First-principles data

Ca2InPN4(110) surface (I-4); r2SCAN meta-GGA (remark: may be polar); surface energy per unit area: 1.42 J/m2
Ag8Mg16Al7AsTe32 (I-42m); HSEsol; total magnetic moment per atom: 0.00 μB/atom
Cs3Hg4 (C2/m); r2SCAN+rVV10; G: 5 GPa; Young's modulus of elasticity: 11 GPa
chalcopyrite CdSiAs2, start: r²SCAN; GW (G0W0@r2SCAN); calculated bandgap: 1.49 eV [experiment: band gap = 1.55 eV (chalcopyrite)]
BaSrSb3(301) surface (Pnna); r2SCAN+rVV10 (remark: perhaps lowered by a distortion); surface energy per unit area: 0.56 J/m2
Si2Te (Pmmn); r2SCAN meta-GGA; theoretical density: 3.89 g cm⁻³; energy relative to competing phases: 144 meV per atom; cohesive energy per atom: 3.80 eV/atom; DOS at EF: 0.12 per eV per atom
Zr3NbC4 (R-3m), dilute Y solute; r2SCAN meta-GGA; enthalpy of dissolution per Y atom: -0.59 eV; heat of solution of yttrium at its solubility limit: 0.55 eV; volume change per Y solute atom: 8.4 Å³
Ca4Zr3TiO12(100) surface (I4mm); r2SCAN+rVV10; surface energy per unit area: 1.30 J/m2